First-principles data

amorphous InGaZnO4 with 6.9×10¹⁴ OH/cm², MoO2Cl2 adsorbed on a full inhibitor layer of aniline (bound by aniline + OH* → C6H6N* + H2O; 4.3 per nm²), in-plane cell area 1.16 nm², pressure of the gas 10 Pa / transition-state theory on optB88-vdW//r2SCAN+rVV10 (remark: not checked against measurements; one patch of a glass that a learned potential made; the slab has a lower form; with estimated vibrations) / log10 θ_mol,eq (fractional, non-reactive) at 400 °C: -7.9
Al2Ti (Cmmm), stoichiometric crystal, with the a axis shorter than b / r2SCAN + transition-state theory with r2SCAN vibrations (remark: this method missed its lab check on diffusion in compounds; uses lower magnetic states in which it wasn't relaxed; a lower path may exist) / activation energy for net-transport (non-tracer) diffusion of whole formula units along the a axis at 300 °C: 3.81 eV / log10[D_f.u. (cm² s⁻¹)] for net mass transport, not tracer diffusion, at 100 °C, ∥ a: -51.6 / log10[D_f.u. (cm² s⁻¹)] for net mass transport, not tracer diffusion, at 300 °C, ∥ a: -33.7 / log10[D_f.u. (cm² s⁻¹)] for net mass transport, not tracer diffusion, at 400 °C, ∥ a: -28.7 / D_0,a(formula unit), net transport, not tracer: 0.7 cm²/s / V_a of D_f.u. parallel to the a-axis (net-transport diffusivity of whole formula units, not tracer): 1.14 atomic volumes
amorphous Al2O3 with 7.2 OH per nm², reaction AlMe3 → AlMe2* + Me* (AlMe3 = trimethylaluminium) at a full inhibitor layer of acetic acid (bound by AcOH + OH* → C2H3O2* + H2O; 5.4 per nm²), less one molecule per cell,, 1.11 nm² cell / optB88-vdW//r2SCAN+rVV10 (remark: not checked against measurements; one patch of a glass that a learned potential made; other bonds change too; the reference layer relaxed to a lower form; the slab has a lower form) / adsorbed-product state energy with respect to the isolated reactants: 0.15 eV
aluminum nitride (AlN), N vacancy, most stable geometry for each charge state / DFT-HSE06 (remark: the spin is unsure; not checked against measurements) / (-1/0) thermodynamic transition level above the valence band edge: 4.77 eV / ∂(ε(0/-1) − E_VBM)/∂P: 10 meV/GPa / pressure coefficient of the depth of the (0/-1) charge transition level below the conduction band edge: 33 meV/GPa
Si2(ads) on Al3Ta(110) with Al termination / rev-vdW-DF2 / minimum bond length from adsorbed-species silicon to surface aluminum: 2.50 Å / minimum bond length from adsorbed-species silicon to surface tantalum: 2.87 Å / length of the Si–Si bond in the adsorbed state: 2.37 Å
α-cristobalite SiO2(101) with 4.9 single silanols per nm², reaction O-Hf(NEtMe)3* + H2Se → O-Hf(NEtMe)2(SeH)* + HNEtMe (co-reactant's ligand exchange; following O-H* + Hf(NEtMe)4 → O-Hf(NEtMe)3* + HNEtMe; the grafted Hf is bonded to one O and one OH of the surface), 1.63 nm² cell / rev-vdW-DF2//r2SCAN+rVV10 (remark: not checked against measurements; includes a rearrangement after desorption; other bonds change too) / E_des (product): -0.59 eV
CoSn-type RhPb, relaxed using the r2SCAN functional / r2SCAN + Boltzmann transport with a constant mean free path (remark: this method missed its lab check; so anisotropic that a polycrystal's value can lie far from the mean) / Hall carrier concentration n_H at 295 K (from the magnitude of the mean R_H): 0.798 ×10²² cm⁻³
silicon (100)-(2×1) with a single hydrogen on each dimer atom, etch step F2(g) → F (on a further Si) + F (on its neighbour Si), with the surface's Si-Si and Si-Si parted (the first reaction of F2 near the Si-Si back bond of (*Si)2(*SiH)SiH), A = 1.18 nm² per surface cell / HSE06-D3(BJ)//r2SCAN+rVV10 (remark: not checked against measurements) / reaction energy with the separated reactants as the zero of energy: -5.71 eV
gaseous SnEt2, name: diethyltin / PBE0-D3(BJ)//ωB97X-D3(BJ) (remark: not checked against measurements) / vertical IE: 7.59 eV / first adiabatic ionization energy: 7.24 eV / electron affinity (vertical): 0.76 eV / adiabatic EA: 0.86 eV / anion vertical detachment energy: 0.90 eV
aqueous species Al(H2PO2)(H2O)5²⁺, octahedral, singlet, ligand bound by 1 O; ligand, in any protonation state: hypophosphite / B3LYP-D4/C-PCM with no outer waters / max. harmonic vib. freq.: 3807 1/cm
first intermediate in the aqueous cleavage of the B-O bond of B(OH)2-OSi(OH)3 (a cluster model of borosilicate glass) by H2O2 (keeping its O-O bond), 3 further explicit waters, etchant at 1 mol/L, associative path; at this point: adduct / B3LYP-D4/C-PCM / B–O_LG distance (LG: leaving group): 1.453 Å
one added water molecule (whole or as two hydroxyls) in amorphous In-Ga-Zn oxide (In:Ga:Zn = 1:3:2), mean over sites beside voids / HSE06 (relaxed in HSE06) (remark: a learned potential made the glass; not checked against measurements, and a related check on crystals missed) / reaction energy for dissociation of the molecule into two hydroxyls: -0.49 eV
the gas-phase dissociation Zr(NH2)2 → Zr(NH2) + NH2 / ωB97M-V//ωB97X-D3(BJ) (remark: not checked against measurements; a ground state's spin is unsure; spin-contaminated) / bond dissociation energy at 0 K: 4.24 eV
N(CH3)2 on the Si/Ti-terminated (0001) surface of Ti5Si3 / RPBE//rev-vdW-DF2 (remark: the same calculation in rev-vdW-DF2 missed its lab check; its magnetic state may differ from rev-vdW-DF2's; the program warned about an electronic state) / formation energy relative to CH4(g), NH3(g) and H2(g): 1.61 eV
TiAlN2 (I41/amd), Au migration by the vacancy mechanism, an ordered alloy, on N's site, paired with a vacancy of N / RPBE on r2SCAN geometries (remark: the same calculation in r2SCAN missed its lab check; diffusion in real samples may be far faster) / activation energy of diffusion with equilibrium vacancies, referenced to N2: 5.37 eV
amorphous In-Zn mixed oxide with a molar In-to-Zn ratio of 2:1, In atom (bonded to 5 O; to 6 O without the defect; 3.55 Å from the defect) at interstitial H (charge +1; as a hydroxyl; nearest metals In at 2.4 Å, In at 2.7 Å, In at 2.8 Å, In at 2.9 Å and In at 3.3 Å) / DFT-r2SCAN (remark: not checked against measurements; a learned potential made the glass; without the cell's charged background, about 0.2 eV higher per unit of positive charge; with the core hole its sign may differ) / initial-state In 1s core-level shift (CLS) from the mean In binding energy in the defect-free film: -0.05 eV / change in the atom's initial-state In 1s binding energy on introducing the defect: 0.12 eV
4H-SiC (P63mc), W on Si's site, 4H polytype, charge 0, spin 1, on the quasi-cubic site of Si, about C3v symmetry, nucleus: W with 4 C at 2.02 to 2.07 Å, part of the defect and with the most spin / DFT-HSE06 (remark: transition-metal guests' couplings missed their lab check; much of the isotropic part may be the PAW potential's error; the PAW potential made test molecules' isotropic parts too large; the orbital term is left out, and may be large; the isotropic part lacks core polarization; in a test radical the isotropic part was over 25% off the all-electron value) / tungsten-183 isotropic HFCC: -91.8 MHz
W(CO)2⁻ + CO channel of dissociative attachment to W(CO)3 in the gas phase / ωB97M-V//ωB97X-D3(BJ) (remark: not checked against measurements; spin-contaminated) / thermochemical threshold at 0 K: 1.03 eV
gaseous SiF2(OiPr), name: difluoro(isopropoxo)silicon / ωB97X-D3(BJ) / shortest Si–F bond length (central atom to ligand): 1.593 Å / largest Si–F separation between centre and ligand: 1.603 Å / Si–O separation: 1.621 Å / θ(F–Si–F): 107 degrees / minimum F-Si-O angle: 107 degrees / largest F–Si–O bond angle: 110 degrees
Zr3O (#167), relaxed using the r2SCAN functional / LAK + Boltzmann transport with a constant relaxation time (remark: the same calculation in r2SCAN missed its lab check on Hall coefficients for a constant mean free path; a component's sign depends on the scattering that is assumed; so anisotropic that a polycrystal's value can lie far from the mean) / ordinary Hall coefficient R_0 at 295 K in a weak field parallel to a (negative for electron-like carriers): -9.59 ×10⁻¹⁰ m³/C / R_H (ordinary, B → 0, B ∥ c, T = 295 K, negative if electron-like): -12.0 ×10⁻¹⁰ m³/C / ordinary ⟨R_H⟩ (295 K, B → 0, orientation average): -10.4 ×10⁻¹⁰ m³/C
gas-phase dissociative ionization e⁻ + WCl5(SMe) → WCl5⁺ + SMe + 2 e⁻ / PBE0-D3(BJ)//ωB97X-D3(BJ) (remark: not checked against measurements) / thermochemical threshold at 0 K: 10.00 eV
monolayer PtSe2 sliding on monolayer HfS2 from the antiparallel AbC AcB to the antiparallel AbC BaC configuration, site letters run upward, cations lowercase and anions uppercase, layers constrained to equal in-plane lattice constants / r2SCAN+rVV10 (remark: not checked against measurements) / a-axis lattice constant: 3.657 Å / biaxial strain ε applied to the HfS2 layer: 0.82 % / biaxial strain ε applied to the PtSe2 layer: -0.82 % / shift in the vacuum electrostatic potential step, Δ(V_above − V_below): -82.2 mV / half the magnitude of the change in 2D out-of-plane polarization on switching: 0.364 pC/m / interlayer binding energy (in AbC AcB stacking): 17.64 meV/Å²
gaseous InClI⁺, singlet, cation of: chloroiodoindium / ωB97X-D3(BJ) / Hirshfeld charge q(In): 0.87 e / Hirshfeld charge q(Cl): -0.05 e / Hirshfeld charge q(I): 0.18 e
one cesium atom on free-standing monolayer 1H-MoS2 with oxygen in place of one sulfur of the upper face, at the first-order saddle point of the penetration path / r2SCAN+rVV10 / shortest Cs–S distance d_min: 2.77 Å / sheet deformation energy: 9.41 eV
W at the coincidence interface of Cu(111) with β-Si3N4(0001), one solute atom per 0.50 nm², matched at 9:1 surface cells, rotated by 0°, Si3N4 strained by -0.3% and -0.3% / DFT-PBEsol (remark: the same calculation in r2SCAN missed its lab check; an idealized interface, with no sites tried inside the Si3N4; the conductor would break within itself first; the fracture surfaces are metastable; includes a transfer of charge that parted faces wouldn't have) / change in ideal work of separation per segregant atom, Rice-Wang thermodynamic model, segregant on the Si3N4 fracture surface (negative if embrittling): 0.08 eV
gaseous Cu(hfac)2(NH2Me), hfac: hexafluoroacetylacetonato / PBE0-D3(BJ) / smallest Cu-O interatomic distance, central atom to ligand: 1.938 Å / longest Cu–O distance from central atom to ligand: 2.183 Å / interatomic distance between the central copper atom and the nitrogen atom of the ligand: 2.016 Å / IAO partial charge of the central Cu atom: 1.30 e / q(Cu) of the central atom from Bader analysis: 1.27 e
rhenium (Re) (#194), H interstitial, 1 bar H2 atmosphere, in the absence of compound formation / r2SCAN+rVV10 on rescaled r2SCAN geometries / common logarithm of the equilibrium H-to-host atom ratio in solid solution at 100 °C: -4.2 / common logarithm of the equilibrium H-to-host atom ratio in solid solution at 400 °C: -3.8 / common logarithm of the equilibrium H-to-host atom ratio in solid solution at 800 °C: -3.6
Ti(C6H6) adsorbed on Si-terminated C49-TiSi2(021) (axes a < c < b) / rev-vdW-DF2 / adsorbate net charge from Bader charge analysis: 0.88 e / adsorption-induced work function shift Δφ for a surface area of 1.36 nm² per adsorbate: -0.83 eV / ω_max of the adsorbate (harmonic): 3124 1/cm
cyclo[CH(SiH2)CHCHCHCH] adsorbed on Mo/Si-terminated tetragonal MoSi2(110) / rev-vdW-DF2 (remark: this method missed its lab check) / formation energy relative to SiH4(g), CH4(g) and H2(g): 3.66 eV
molybdenum (Mo) (#229), free-standing (100) slab, 0.63 nm thick,, slab of 4 atomic layers, ordered F adlayer (10.1 atoms/nm²) on the top surface / DFT-r2SCAN (remark: not checked against measurements; for the clean film: magnetic here, unlike the bulk, perhaps spuriously) / fluorine adsorption energy ΔE_ads per adatom (referenced to ½ F2, negative if favorable, without zero-point correction): -4.55 eV
strontium-doped tetragonal ZrO2 (space group P42/nmc) with Sr on 6.25% of its cation sites and compensating vacancies on 3.12% of its O sites, epitaxially strained to the (001) plane of the polar phase at -2% biaxial strain, in its own lowest-energy orientation, single Zr30Sr2O62 SQS / r2SCAN+rVV10 / average Bader charge per Sr atom: 1.59 e / average Bader charge per Zr atom: 2.69 e / average Bader charge per O atom: -1.35 e
bare m-ZrO2(-111) surface, Si atom (in F3Si; bonded to 3 F, and to O of the surface) of reacted SiF4 (split into F3Si (on O and Zr) and F (on Zr)), adsorbed at a surface density of 0.75 × 10¹⁴ per cm² / HSE06 ΔSCF on r2SCAN+rVV10 geometries (remark: its lab check passed, but had no case like this; other products may be lower) / silicon 2p3/2 ionisation energy referred to the adsorbate-free surface's vacuum level after calibration against a single measured line: 109.59 eV